[r2SCAN on r2SCAN+rVV10 geometries] 2×1-reconstructed Si(100) slab with both atoms of every dimer singly Cl-terminated, surface Cl atom (bonded to Hf of the adsorbate; 2.7 Å above the adsorbate-free surface's top heavy atom) beside reacted HfBr4 (split into Br3ClHf (with Cl from the slab, with no bond to the surface) and Br (on Si)), θ = 0.85 nm⁻² (remark: other products may be lower): Q_Bader of Cl (ground state) = -0.58 e, Bader atomic charge q(Cl) in the core-hole final state, hole charge counted = 0.10 e
[LAK on r2SCAN geometries] amorphous InGaZnO4 cooled from the melt at 270 K/ps, Zn atom (bonded to 5 O; to 4 O without the defect; 2.72 Å from the defect) at an O vacancy holding two H (charge +2; as one H on metal and a hydroxyl; the missing O was bonded to 2 In, 1 Ga and 1 Zn; nearest metals Ga at 1.7 Å, Zn at 2.2 Å, In at 2.3 Å, In at 2.3 Å and In at 3.7 Å) (remark: such values missed their lab check; a learned potential made the glass): ⁶⁷Zn quadrupole coupling C_Q (eQV_zz/h) = 24.0 MHz
[LAK on r2SCAN geometries] amorphous In-Ga-Zn-O (In:Ga:Zn = 2:1:3), O atom (neighbours Ga at 1.86 Å (which has 4 O), In at 2.16 Å (5 O), In at 2.23 Å (6 O), In at 2.33 Å (6 O); 2.77 Å from the defect) at an O vacancy (charge +1; the missing O was bonded to 2 In, 1 Ga and 1 Zn; nearest metals Ga at 1.8 Å, In at 2.3 Å, In at 2.4 Å, Zn at 2.5 Å and Ga at 3.2 Å) (remark: a learned potential made the glass; it may ionize in a larger cell; this form is never the stable one in HSE06): spin-up minus spin-down s-electron count in the atomic PAW sphere = 0.006 electrons, p-electron spin moment of the atom within its PAW sphere = 0.037 electrons
[transition-state theory on ωB97M(2)//PBE0-D3(BJ)] gas-phase reaction SiMeCl3 + NH3 → SiCl3(NH2) + CH4 (remark: not checked against measurements; the barrier from the reactants' complex may be much higher): log10 of the rate per molecule in s⁻¹ at a co-reactant partial pressure of 100 Pa and 200 °C = -21.3, log10 of the rate per molecule in s⁻¹ at a co-reactant partial pressure of 100 Pa and 300 °C = -17.2, log10 of the rate per molecule in s⁻¹ at a co-reactant partial pressure of 100 Pa and 400 °C = -14.2
[ωB97X-D3(BJ)] the reactant complex of the gas-phase ligand exchange SiH3N(CH3)2 + AlI3 → SiH3I + Al(N(CH3)2)I2, singlet: S − S(separated reactants) at 298 K and 1 bar = -189.1 J/(mol K), sum of Hirshfeld atomic charges Σq over the fragment from reactant 1 = 0.27 e
[r²SCAN] a-InZnO (In:Zn = 1:2), In atom (bonded to 4 O; 3.75 Å from the defect) at interstitial H (charge -1; as H on metal; nearest metals Zn at 1.7 Å, Zn at 1.8 Å, In at 2.1 Å, Zn at 3.1 Å and Zn at 3.7 Å) (remark: not checked against measurements; a learned potential made the glass; usually not the lowest form at this charge; without the cell's charged background, about 0.2 eV higher per unit of positive charge; with the core hole its sign may differ): In 1s binding energy shift in the initial-state approximation, relative to the In mean in the pristine film = 0.03 eV, initial-state contribution to the In 1s binding energy shift, referenced to the same atom with no defect present = -0.16 eV
[r2SCAN+rVV10//rev-vdW-DF2] reaction cod* → cyclo[CCH2CH2CHCHCH2CH2CH]* + H* on Si-terminated IrSi(011) (axes b < a < c), cod: 1,5-cyclooctadiene (remark: the same calculation in rev-vdW-DF2 missed its lab check): E_a from the adsorbed reactant = 1.02 eV, transition-state level on the energy profile, with the gas-phase reactant as zero = -1.34 eV
[r2SCAN+rVV10] uncovered (0001) face of ruthenium, surface Ru atom (bonded to 2 H and 9 Ru; 0.1 Å above the adsorbate-free surface's top heavy atom) beside intact adsorbed H2, θ = 0.99 nm⁻² (remark: partly dissociated, with a bond stretched by over 18%; at best metastable, as a reacted form is lower): d(Ru–H) = 1.70 Å, shortest Ru–Ru bond length = 2.65 Å, length of the longest ruthenium–ruthenium bond = 2.73 Å
[scalar-relativistic ωB97M-V] isolated neutral Zr–Bi diatomic system, lowest-energy state found, zero impact parameter, as a function of c.m. collision energy (remark: not checked against measurements; lacks spin-orbit coupling, which matters here): minimum internuclear distance at a collision energy of 1 eV = 2.133 Å, minimum internuclear distance at a collision energy of 3 eV = 2.038 Å, minimum internuclear distance at a collision energy of 10 eV = 1.844 Å, minimum internuclear distance at a collision energy of 30 eV = 1.590 Å, minimum internuclear distance at a collision energy of 100 eV = 1.276 Å
[transition-state theory on optB88-vdW//r2SCAN+rVV10] bare TiN(100), N,N-dimethylaniline adsorbed, 1.16 nm² cell (remark: not checked against measurements): activation energy of non-dissociative desorption at 250 °C (Arrhenius) = 1.31 eV, common logarithm of k_des in s⁻¹ for the molecularly adsorbed species leaving intact at 150 °C = 2.9, common logarithm of k_des in s⁻¹ for the molecularly adsorbed species leaving intact at 250 °C = 6.0, common logarithm of k_des in s⁻¹ for the molecularly adsorbed species leaving intact at 350 °C = 8.0, common logarithm of k_des in s⁻¹ for the molecularly adsorbed species leaving intact at 450 °C = 9.4
[HSE06] an O vacancy near the interface of amorphous Al2O3 on amorphous InGaZn4O7, 5.0 Å into the amorphous InGaZn4O7 from interface 1, at a site bonded to 1 Ga + 3 Zn, Fermi level at the VBM of amorphous InGaZn4O7, against O2 molecules (remark: one site in one model; includes a wider rearrangement of the stack; not checked against measurements): formation energy (q = +1) = 1.68 eV, formation energy (q = 0) = 2.88 eV
[PBEsol (partly with r2SCAN force constants) + T-matrix and Boltzmann transport] zinc-blende GeSi, Bi-for-Ge substitution (Bi_Ge), ordered model, q = +1, n_def = 1×10²⁰ cm⁻³, without phonon-carrier scattering (remark: the same calculation in r2SCAN missed its lab check on dopants that give free carriers; the real, disordered material conducts heat much less well): average phonon-defect scattering rate at 0.5 THz due to the mass difference only = 0.046 ns⁻¹, average phonon-defect scattering rate at 1 THz due to the mass difference only = 1.1 ns⁻¹, average phonon-defect scattering rate at 1.5 THz due to the mass difference only = 15 ns⁻¹, average phonon-defect scattering rate at 2 THz due to the mass difference only = 170 ns⁻¹, average phonon-defect scattering rate at 3 THz due to the mass difference only = 33 ns⁻¹, average phonon-defect scattering rate at 4 THz due to the mass difference only = 35 ns⁻¹
[scalar-relativistic r2SCAN] isolated neutral Na–Rb diatomic system, most stable electronic state found: energy difference ΔE between the second-lowest and lowest electronic configurations found at a separation of 0.5 Å = 0.77 eV, energy difference ΔE between the second-lowest and lowest electronic configurations found at a separation of 0.6 Å = 0.67 eV, energy difference ΔE between the second-lowest and lowest electronic configurations found at a separation of 0.7 Å = 0.58 eV, energy difference ΔE between the second-lowest and lowest electronic configurations found at a separation of 0.8 Å = 0.01 eV, energy difference ΔE between the second-lowest and lowest electronic configurations found at a separation of 0.9 Å = 0.42 eV, energy difference ΔE between the second-lowest and lowest electronic configurations found at a separation of 1 Å = 0.67 eV
[r2SCAN-D4//ωB97X-D3(BJ)] the gas-phase dissociation PO(OMe)2 → PO(OMe) + OCH3 (remark: not checked against measurements): BDE(0 K) = 1.95 eV
[r2SCAN+rVV10//rev-vdW-DF2] the reaction BBr2* → BBr* + Br* on Mo(321) (remark: the same calculation in rev-vdW-DF2 missed its lab check): E_a from the adsorbed reactant = 0.03 eV
[B3LYP-D4/C-PCM] cleavage of the Ti–O bond by HCl in water for the Ti(OH)3-OTi(OH)3 cluster model of TiO2, 1 M pre-complexed etchant, +3 explicit H2O, new metal-ligand bond forms first (remark: this method missed its lab check; the metal has fewer neighbors than in many solids, so may react far more easily than its film; the metal may hold too few waters; ωB97M-V's barriers on metals are below measured ones; forms with a further bridge, which can be much lower, were left out): rise in G at 25 °C evaluated between the same two points as the ωB97M-V barrier = 52.1 kJ mol⁻¹
[GGA-PBEsol] Al/Ta co-doped tetragonal Hf0.5Zr0.5O2 (P42/nmc) with 6.25% Al and 6.25% Ta on the cation sites, polar-phase (001) in-plane lattice, ε_∥ = +2%, this phase in its lowest-energy epitaxial orientation, single quasirandom Hf14Zr14Al2Ta2O64 supercell (remark: not checked against measurements; the tetragonal cell is distorted, and is tetragonal only on average): minimum pseudocubic lattice parameter = 5.020 Å, b_pc (a_pc ≤ b_pc ≤ c_pc) = 5.096 Å, maximum pseudocubic lattice parameter = 5.348 Å
[HSE06] near-interface O vacancy in Si4O5N2/Si(001), 4.7 Å into the amorphous Si4O5N2 from interface 1, total charge 0, reaction: among the atoms of Si-Si + H2O, a step that breaks O-H and forms Si-H (remark: one path at one site in one model; may include a change elsewhere in the stack; not checked against measurements): reaction energy, ΔE = -3.32 eV
[PBEsol + Boltzmann transport with a constant mean free path] Pd5HgAs in P4/mmm, r2SCAN structure (remark: the same calculation in r2SCAN missed its lab check; a component's sign depends on the scattering that is assumed): low-field ordinary Hall constant at 295 K for a field applied along the a direction (positive if hole-like) = 1.54 ×10⁻¹⁰ m³/C, low-field ordinary Hall coefficient R_H at 295 K for B ∥ c = 1.04 ×10⁻¹⁰ m³/C, direction-averaged ordinary low-field Hall coefficient R_H at 295 K (negative for electrons) = 1.37 ×10⁻¹⁰ m³/C
[r2SCAN+rVV10] wurtzite-type AlN substituted with zinc on 6.25% of the cation sites and compensating nitrogen vacancies on 2.08% of the nitrogen sites, 0 GPa, one Al45Zn3N47 quasirandom supercell, spatially uniform +P to −P switching through P6_3/mmc (remark: not checked against measurements): ferroelectric switching barrier = 194.0 meV per formula unit, energy difference between the reversed and initial states at fixed dopant positions = 2.5 meV per formula unit
[scalar-relativistic r2SCAN] isolated neutral F–In diatomic system, Φ = V/V_C, with V_C the bare-nucleus Coulomb repulsion, lowest electronic state found (remark: not checked against measurements): screening function at an interatomic distance of 0.5 Å = 0.0696, screening function at an interatomic distance of 0.6 Å = 0.0466, screening function at an interatomic distance of 0.7 Å = 0.0319, screening function at an interatomic distance of 0.8 Å = 0.0223, screening function at an interatomic distance of 0.9 Å = 0.0158, screening function at an interatomic distance of 1 Å = 0.0111
[harmonic transition-state theory on rev-vdW-DF2] Ti(N(CH3)2)2Cl2* + AlH(CH3)2* → Ti(N(CH3)2)2Cl* + AlH(CH3)2Cl* on the Al-terminated γ-TiAl(110) surface (remark: this method missed its lab check on barriers; the saddle is only one stage's, and another may be higher; DFT didn't follow the whole path): log10 k_fwd (s⁻¹ per site, unit coverages) at 200 °C = 4.4, log10 k_fwd (s⁻¹ per site, unit coverages) at 300 °C = 6.1, log10 k_fwd (s⁻¹ per site, unit coverages) at 400 °C = 7.2
[r2SCAN+rVV10 on rescaled rev-vdW-DF2 geometries] inward diffusion of O at the Al/Ni-terminated NiAl(110) surface, the most weakly bound atom of an adsorbed layer of 10.0 O atoms/nm² (7 per cell), with the others left on the surface, from its most stable site on the surface to that up to 2.15 Å deep (remark: not checked against measurements; the saddle leads to a state with another adatom moved): effective barrier for the overall process, ZPE not included = 1.90 eV
[r2SCAN+rVV10] amorphous hydrogenated silicon carbonitride (a-SiCN:H) containing 21 at.% hydrogen (Si46N32C26H28 model), reaction Si-C + H2O → Si-OH + H-C of one molecule with one Si-C bond, transition-state geometry for breaking one typical 1.9 Å bond joining the target Si (neighbors: 2 N, 2 C) to the leaving C (neighbors: 2 H, 2 Si, angles to this bond 107°, 110° and 112°) (remark: the glass is a bond-switching model): imaginary wavenumber ν̃‡ with the spectator glass atoms fixed = 649 cm^-1, r(Si_attacked–C_leaving) = 2.48 Å, interatomic distance from the attacked Si center to the O of the reacting molecule = 1.76 Å, O(molecule)–H(transferred) distance = 1.04 Å, r(leaving C···transferred H) = 1.55 Å
[ωB97X-D3(BJ)] the gas-phase oxidative addition Rh(C2H4)Cp + HCl → RhH(C2H4)CpCl: Cl–H distance in the product (broken bond) = 2.58 Å, BO_Mayer(Cl–H) of the broken bond in the product = 0.00, interatomic distance R(Rh-Cl) of the newly created bond in the product = 2.33 Å, MBO of the newly formed Rh–Cl bond in the product = 0.82, interatomic distance R(Rh-H) of the newly created bond in the product = 1.53 Å, MBO of the newly formed Rh–H bond in the product = 0.82
[r²SCAN] β-N4Si3 in P6_3/m, C–H complex (C_Si–H_i), charge state -1, Cs symmetry (remark: the defect has a further local mode, which wasn't calculated): C–H bond length at the defect = 1.092 Å, net μ_spin = 0 μ_B
[HSE06] NH_Te defect in free-standing single-layer 2H-MoTe2 (remark: such sites, shapes and spins missed their lab check): net magnetic moment from spin at q = 0 = 0.0 μ_B
[r2SCAN with HSE06 band edges] zinc-blende AlP in F-43m, Ti-for-Al substitution (Ti_Al), using elemental reference phases for the atomic chemical potentials (remark: not checked against measurements): E_form (E_F at midgap) = 0.70 eV, thermodynamically stable charge state at E_F = E_VBM + E_g/2 = 1 e
[HSE06 ΔSCF on r2SCAN+rVV10 geometries] amorphous SiO2 with 4.1 Si-CH3 per nm², C atom (in a molecule with no bond to the surface; bonded to H and 2 N) of intact adsorbed imidazole, coverage 0.69 per nm² (remark: its lab check passed, but had no case like this; one small patch, and a learned potential made the glass): E_B(C 1s) (adsorbate-free surface E_vac = 0, calibrated to one experimental line) = 290.59 eV
[HSE06 on r2SCAN geometries] amorphous In-Ga-Zn-O (In:Ga:Zn = 1:3:6), Ga atom (bonded to 4 O; 3.71 Å from the defect) at an O vacancy holding two H (charge 0; as two H on metals; the missing O was bonded to 1 Ga and 3 Zn; nearest metals Ga at 1.9 Å, Zn at 2.0 Å, Zn at 2.0 Å, Zn at 2.3 Å and Ga at 3.4 Å) (remark: such values missed their lab check; a learned potential made the glass): ⁷¹Ga QCC (C_Q) = 25.4 MHz
[r2SCAN on HSE06 geometries] zinc-blende AsGa, Cl-for-As substitution (Cl_As), charge +1, spin 1/2, about C3v symmetry, nucleus: As with 4 Ga at 2.45 to 2.46 Å, 8.39 Å from the atom with the most spin, mean of 6 alike (remark: this charge is never the stable one): C_Q(⁷⁵As) = 7.62 MHz, net unpaired spin inside the atomic Voronoi polyhedron = 0.001 electrons
[HSE06] As dangling bond (backed by one Al, one Ga and one In) with added OH near the interface of Al2O3 on As-terminated In0.5Ga0.5As(001), in the In0.5Ga0.5As layer, 0.8 Å from its lower arsenic-terminated (001) boundary with Al2O3 (interface 2) (remark: one site in one model; the defect moves or rebonds away from this site; the site was built around H, so may be tight; a lower structure may be missing; the passivant also bonds to other atoms; a nearby site is lower; a lower state of another sort isn't counted; not checked against measurements): binding energy (positive if bound) relative to a free OH radical (Fermi level at the VBM of In0.5Ga0.5As) = 2.68 eV